## fcc-Rh Σ9(221) GB (symmetric tilt, [1-10] axis)
r2SCAN results
shortest Rh-Rh distance: 2.49 Å